In3NiSr3 (space group C2/m, monoclinic) was studied in r2SCAN, where its shortest Ni–In distance equals 2.61 Å, its first-neighbor distance r(In–In) equals 3.10 Å, its shortest Sr–Ni distance equals 3.32 Å and its shortest Sr–In distance equals 3.37 Å.

BiInMg2O6 (space group R3, rhombohedral) was studied in r2SCAN, where its effective mass of conduction electrons within the a–b plane equals 0.37 m_e and its electron mass parallel to the c-axis equals 0.38 m_e.

Within r2SCAN, CrIrPt2 (space group P4/mmm, tetragonal) is found to have a magnetic moment per atom of 0.63 μB per atom.

Within HSE06, NaCrF4 (space group P21/c) is found to have a theoretical minimum direct energy gap of 5.08 eV.

Within r2SCAN, Pd5Sr (space group P6/mmm, hexagonal) is found to have a ratio of absorption cross-section to particle volume for a small sphere suspended in water at wavelengths of 400 to 700 nm of 20 μm²/μm³ and a ratio of absorption cross-section to particle volume for a small sphere suspended in water at wavelengths of 700 to 1350 nm of 4.3 μm²/μm³.

B2La3N5 (space group P2_1/c, monoclinic) was studied in r2SCAN, where its energy offset between the first and second valence bands equals 0.00 eV.

Within r2SCAN, Sr3Ca2Pt2 (space group C2/c) is found to have a ⟨V_Bader⟩(Sr) of 25.3 Å³, a ⟨V_Bader⟩(Ca) of 22.6 Å³ and a ⟨V_Bader⟩(Pt) of 55.1 Å³.

Within r²SCAN+rVV10, NbTe2 (space group Fmm2, orthorhombic) is found to have an absorptive part of the interband relative permittivity at 0.5 eV of 6.4, an absorptive part of the interband relative permittivity at 0.75 eV of 7.6, an absorptive part of the interband relative permittivity at 1 eV of 7.9, an absorptive part of the interband relative permittivity at 1.25 eV of 7.9, an absorptive part of the interband relative permittivity at 1.5 eV of 6.9 and an absorptive part of the interband relative permittivity at 2 eV of 6.9.